crystal, symmetry, case, experimental value, theory, result
M-type lutetium orthotantalate, -, -, -, GGA-PBEsol, fully quasi-harmonic average linear thermal expansivity at room temperature using the PBEsol functional 7.6 ppm/K; proportion of the positive thermal expansion contribution cancelled by negative-Grüneisen phonons at room temperature in PBEsol 0.0 %
Co2Na2O7Si2, C2, -, -, r²SCAN, E_f -2.20 eV atom⁻¹
CaMoN2, P-6m2, spin-restricted, -, r²SCAN, E_f -1.06 eV atom⁻¹
Cl2Mn2O, Fdd2, -, -, r²SCAN, average altermagnetic (AM) splitting of opposite-spin bands 0.080 eV; energy of the lowest non-altermagnetic order relative to the lowest altermagnetic order 6.5 meV per magnetic atom
ferrosoferric oxide, Cmcm, -, "Fe3O4 (cubic, Fd-3m): cohesive energy 4.97 eV per atom (atomization enthalpy at 298 K, thermochemical cycle); Fe3O4 (magnetite, Fd-3m): density 5.2 g/cm³ (synthetic)", r²SCAN, ρ 5.71 g/cm3; energy above the lowest-energy combination of other phases 108 meV atom⁻¹; cohesive energy of the solid 5.15 eV atom⁻¹
dicesium carbonate, P2_1/c, -, "density 4.24 g/cm³ (monoclinic, 298 K)", r²SCAN, ρ 4.26 g/cm3; cohesive energy of the solid 4.80 eV atom⁻¹
Co7Ni, P6_3/mmc, -, -, r²SCAN, total magnetic moment per atom 1.67 Bohr magnetons per atom
AgF7V, P2_1, -, -, r²SCAN+U, E_f -2.27 eV atom⁻¹